DFT results

## tetragonal ZrVO4 in I41md, no. 109
r2SCAN+U results
N_V (300 K): 1.4e+20 per cm³
spacing between the uppermost valence band and the next one of like spin: 0.00 eV
separation of the valence-band edges of the two spin channels: 1.14 eV

## rhombohedral YBO3 in R-3c, no. 167
DFT (r2SCAN) results
shortest B–O distance: 1.38 Å
shortest Y–O distance: 2.28 Å

## Mg8CuAg2 in C2/m
DFT (r2SCAN) results
formation energy: -0.08 eV/atom

## monoclinic NaAgNpS3 in P21/m, no. 11
DFT (r2SCAN) results
formation energy: -1.36 eV/atom

## PdGaTeO6 in C2/c
DFT (r2SCAN) results
number of 5s electrons per tellurium atom in filled states: 0.7
barycentre of the filled part of the Te 5s band referenced to the valence band edge E_v: -10.47 eV
number of 5p electrons per tellurium atom in filled states: 1.3
barycentre of the filled part of the Te 5p band referenced to the valence band edge E_v: -6.27 eV
number of 2p electrons per oxygen atom in filled states: 4.9
barycentre of the filled part of the O 2p band referenced to the valence band edge E_v: -3.63 eV

## trigonal RbAgPuCl6 in P-31c, no. 163
r2SCAN+U results
formation energy: -1.80 eV/atom

## tetragonal Ca4Ti3O10 in I4/mmm, no. 139
DFT (r2SCAN) results
m_n* parallel to the (001) plane: 0.44 m₀

## Ag4SiTe5 in I4
r2SCAN+rVV10 results
plasma energy ħω_p: 3.65 eV
r.m.s. Fermi speed: 6.17 ×10⁵ m/s
product of resistivity and mean free path: 23.6 ×10⁻¹⁶ Ω m²
minimum plasma frequency: 3.31 eV
maximum plasma frequency: 4.25 eV
ρλ product along the best axis: 18.3 ×10⁻¹⁶ Ω m²